| Compound | Symmetry | Case | Method | Remark | Energy relative to the FM-initialized state [meV per Mn atom] |
|---|---|---|---|---|---|
| MnTaSe₅ | P2₁/m, monoclinic | collinear AFM, moments changing sign from one (010) plane to the next | vdW-DF-cx | doubtful: it includes the strain energy of another functional's geometry | -2.19 |
| MnMg₂Cl₆ | C2/m, monoclinic | collinear AFM, moments changing sign from one (010) plane to the next | rMS-RPBEl | doubtful: it includes the strain energy of another functional's geometry | 1.80 |
| MnGe₄S₅ | I4, tetragonal | collinear AFM, moments changing sign from one (101) plane to the next | SCAN+rVV10 | doubtful: it includes the strain energy of another functional's geometry | -8.25 |
| MnGaLi₂Se₄ | P2/m, monoclinic | collinear AFM, moments changing sign from one (100) plane to the next | N12 | doubtful: it includes the strain energy of another functional's geometry | 98.37 |
| Al₃MnY₃SiGe | P6̄, hexagonal | collinear AFM, moments changing sign from one (0001) plane to the next | DFT (r2SCAN) | doubtful: it includes the strain energy of another functional's geometry | -197.4 |
| Cd4MnPd5 | P4/mmm | spins alternating (100) planes | DFT (r2SCAN) | doubtful: it includes the strain energy of another functional's geometry | 12.39 |
| NbMnCdZnO₆ | P1, triclinic | NM calculation | HISS | - | 2679 |
| GaInMn₂La₆S₁₄ | P3, trigonal | NM calculation | DFT-LDA | doubtful: it includes the strain energy of another functional's geometry | 683.1 |
| Ca2MnSe3 | Cmcm | no spin | HSE12s | doubtful: it includes the strain energy of another functional's geometry | 5159 |
| BiMnKCl₆ | P312, trigonal | NM calculation | BEEF-vdW | doubtful: it includes the strain energy of another functional's geometry | 2860 |
| MnGeSe₄ | C2/m, monoclinic | collinear AFM, moments changing sign from one (110) plane to the next | DFT-LDA | doubtful: it includes the strain energy of another functional's geometry | 106.2 |
| melilite-type MnSr₂Ge₂OS₆ | - | collinear AFM, moments changing sign from one (100) plane to the next | AM05 | doubtful: it includes the strain energy of another functional's geometry | -28.21 |